First-principles data

At the transition-state theory on rev-vdW-DF2//r2SCAN+rVV10 level, bis(N,N'-diisopropylacetamidinato)manganese adsorbed on a full inhibitor layer of (dimethylamino)trimethylsilane (bound by SiMe3(NMe2) + H* → SiC3H9* + C2H7N; 2.8 per nm²), less one molecule per cell, on OH-terminated amorphous SiO2 (4.1 OH nm⁻²) (1.45 nm² cell, gas at 10 Pa) (remark: not checked against measurements; crowded by its periodic images; one patch of a glass that a learned potential made; the slab has a lower form; with estimated vibrations) shows a common logarithm of the fraction of sites occupied by the intact molecule at equilibrium at 250 °C, disregarding reactions of -9.1.
According to transition-state theory on ωB97M-V//r2SCAN+rVV10, bis(cyclopentadienyl)dihydridomolybdenum adsorbed on OH-terminated amorphous Ta2O5 (4.7 OH nm⁻²) (1.27 nm² cell, gas at 10 Pa) (remark: not checked against measurements; one patch of a glass that a learned potential made; the slab has a lower form) has a common logarithm of the fraction of sites occupied by the intact molecule at equilibrium at 250 °C, disregarding reactions of -0.5.
According to transition-state theory on rev-vdW-DF2//r2SCAN+rVV10, HfCl4 adsorbed on a full inhibitor layer of 1-octanethiol (bound by OctSH → C8H17S* + ½ H2; 6.1 per nm²) on clean (110) surface of tungsten (1.48 nm² cell, gas at 10 Pa) (remark: not checked against measurements; with estimated vibrations) has a common logarithm of the fraction of sites occupied by the intact molecule at equilibrium at 250 °C, disregarding reactions of -11.0.
According to transition-state theory on r2SCAN+rVV10, tris(acetylacetonato)ruthenium adsorbed on clean c-TaN(100), distorted (1.54 nm² cell, gas at 10 Pa) (remark: not checked against measurements; a structure isn't fully relaxed; crowded by its periodic images; the adsorbed molecule has a nearly broken bond; the ideal slab's distortion is peculiar to this cell) has a common logarithm of the fraction of sites occupied by the intact molecule at equilibrium at 250 °C, disregarding reactions of 0.0.
According to transition-state theory on rev-vdW-DF2//r2SCAN+rVV10, tricarbonyl(trimethylenemethane)ruthenium adsorbed on a full inhibitor layer of phenylphosphonic acid (bound by PhPO3H2 → PC6H6O3* + ½ H2; 1.9 per nm²), less one molecule per cell, on clean (0001) surface of ruthenium (1.57 nm² cell, gas at 10 Pa) (remark: not checked against measurements; with estimated vibrations) has a common logarithm of the fraction of sites occupied by the intact molecule at equilibrium at 250 °C, disregarding reactions of 0.0.
According to transition-state theory on HSE06-D3(BJ)//r2SCAN+rVV10, tricarbonyl(trimethylenemethane)ruthenium adsorbed on a full inhibitor layer of butylphosphonic acid (bound by BuPO3H2 → PC4H10O3* + H*; 2.8 per nm²), less one molecule per cell, on native oxide of Co metal (wurtzite CoO(0001) model, 5.7 bridging OH groups per nm²) (1.40 nm² cell, gas at 10 Pa) (remark: not checked against measurements; with estimated vibrations) has a common logarithm of the fraction of sites occupied by the intact molecule at equilibrium at 250 °C, disregarding reactions of -5.0.
At the transition-state theory on r2SCAN+rVV10 level, dicarbonyl(cyclopentadienyl)cobalt adsorbed on a full inhibitor layer of butanethiol (bound by BuSH → C4H9S* + ½ H2; 6.1 per nm²), less one molecule per cell, on clean (111) surface of copper (1.48 nm² cell, gas at 10 Pa) (remark: not checked against measurements; with estimated vibrations) shows a common logarithm of the fraction of sites occupied by the intact molecule at equilibrium at 250 °C, disregarding reactions of -9.2.
At the transition-state theory on optB88-vdW//r2SCAN+rVV10 level, Mo(CO)6 adsorbed on a full inhibitor layer of trichloro(propyl)silane (bound by Si(nPr)Cl3 → SiC3H7Cl2* + Cl*; 1.7 per nm²) on bare TiN(100) slab (1.78 nm² cell, gas at 10 Pa) (remark: not checked against measurements; with estimated vibrations) shows a common logarithm of the fraction of sites occupied by the intact molecule at equilibrium at 250 °C, disregarding reactions of -3.7.
At the transition-state theory on r2SCAN+rVV10 level, HfCl4 adsorbed on a full inhibitor layer of aniline (bound by aniline + OH* → C6H6N* + H2O; 4.6 per nm²), less one molecule per cell, on HfO2(-111) (monoclinic, hydroxylated, terminal OH 2.3/nm², bridging OH 2.3/nm²) (1.31 nm² cell, gas at 10 Pa) (remark: not checked against measurements; with estimated vibrations) shows a common logarithm of the fraction of sites occupied by the intact molecule at equilibrium at 250 °C, disregarding reactions of -8.6.
At the transition-state theory on rev-vdW-DF2//r2SCAN+rVV10 level, tetrakis(dimethylamido)hafnium adsorbed on a full inhibitor layer of bis(dimethylamino)dimethylsilane (bound by SiMe2(NMe2)2 + H* → SiC4H12N* + C2H7N; 2.0 per nm²) on native oxide of molybdenum, modeled as amorphous MoO3 with 4.1 OH per nm² (1.46 nm² cell, gas at 10 Pa) (remark: not checked against measurements; one patch of a glass that a learned potential made; with estimated vibrations) shows a common logarithm of the fraction of sites occupied by the intact molecule at equilibrium at 250 °C, disregarding reactions of -8.7.
At the transition-state theory on optB88-vdW//r2SCAN+rVV10 level, H2 adsorbed on a full inhibitor layer of trimethoxy(phenyl)silane (bound by SiPh(OMe)3 → SiC9H13O3* + ½ H2; 1.3 per nm²) on bare Mo(110) (1.54 nm² cell, gas at 10 Pa) (remark: r2SCAN+rVV10 missed its lab check on layers' densities and losses) shows a common logarithm of the fraction of sites occupied by the intact molecule at equilibrium at 250 °C, disregarding reactions of -7.7.
According to transition-state theory on r2SCAN+rVV10, H2 adsorbed on amorphous WO3 with 4.1 OH per nm² (a model of tungsten's native oxide), carrying the product of O-H* + Ru(acac)2(CO)2 → O-Ru(acac)(CO)2* + Hacac (1.46 nm² cell, gas at 10 Pa) (remark: not checked against measurements; one patch of a glass that a learned potential made; the precursor's own reaction is doubtful) has a common logarithm of the fraction of sites occupied by the intact molecule at equilibrium at 250 °C, disregarding reactions of -8.4.
At the transition-state theory on optB88-vdW//r2SCAN+rVV10 level, MoCl5 adsorbed on a full inhibitor layer of trimethoxy(phenyl)silane (bound by SiPh(OMe)3 + H* → SiC8H11O2* + CH4O; 1.8 per nm²), less one molecule per cell, on OH-terminated amorphous Al2O3 (7.2 OH nm⁻²) (1.11 nm² cell, gas at 10 Pa) (remark: not checked against measurements; one patch of a glass that a learned potential made; the slab has a lower form; with estimated vibrations) shows a common logarithm of the fraction of sites occupied by the intact molecule at equilibrium at 400 °C, disregarding reactions of -1.3.
At the transition-state theory on optB88-vdW//r2SCAN+rVV10 level, bis(ethylcyclopentadienyl)ruthenium adsorbed on a full inhibitor layer of aniline (bound by aniline → C6H6N* + H*; 2.7 per nm²) on clean (010) surface of orthorhombic NiSi (Pnma, b < a and b < c) (1.13 nm² cell, gas at 10 Pa) (remark: not checked against measurements; the slab has a lower form; with estimated vibrations) shows a common logarithm of the fraction of sites occupied by the intact molecule at equilibrium at 250 °C, disregarding reactions of -3.4.
According to transition-state theory on rev-vdW-DF2//r2SCAN+rVV10, bis(acetylacetonato)dicarbonylruthenium adsorbed on bare Co(0001) (1.47 nm² cell, gas at 10 Pa) (remark: this method missed its lab check on desorption; crowded by its periodic images; the adsorbed molecule has a nearly broken bond) has a common logarithm of the fraction of sites occupied by the intact molecule at equilibrium at 250 °C, disregarding reactions of -0.1.
At the transition-state theory on optB88-vdW//r2SCAN+rVV10 level, HfCl4 adsorbed on a full inhibitor layer of (3-aminopropyl)triethoxysilane (bound by APTES → SiC9H22NO3* + H*; 1.7 per nm²), less one molecule per cell, on amorphous Si3N4 with 4.3 NH2 and 4.3 NH per nm² (1.16 nm² cell, gas at 10 Pa) (remark: not checked against measurements; one patch of a glass that a learned potential made; the slab has a lower form; with estimated vibrations) shows a common logarithm of the fraction of sites occupied by the intact molecule at equilibrium at 250 °C, disregarding reactions of 0.0.
According to transition-state theory on rev-vdW-DF2//r2SCAN+rVV10, bis(cyclopentadienyl)ruthenium adsorbed on Cl-capped silicon (100)-(2×1) surface, one Cl on each atom of the dimers (1.18 nm² cell, gas at 10 Pa) (remark: not checked against measurements) has a common logarithm of the fraction of sites occupied by the intact molecule at equilibrium at 250 °C, disregarding reactions of -8.6.
At the transition-state theory on r2SCAN+rVV10 level, MoCl5 adsorbed on a full inhibitor layer of aniline (bound by aniline → C6H6N* + ½ H2; 3.0 per nm²) on bare Rh(111) (0.99 nm² cell, gas at 10 Pa) (remark: not checked against measurements; each molecule is taken to wait as the bound ion; r2SCAN+rVV10's magnetism here may be an artefact; the adsorbed precursor has a lower state, perhaps behind a barrier; the adsorbed precursor is ionized, so this holds only at about one per cell; the inhibitors move aside, over an unknown barrier; with estimated vibrations) shows a common logarithm of the fraction of sites occupied by the intact molecule at equilibrium at 400 °C, disregarding reactions of 0.0.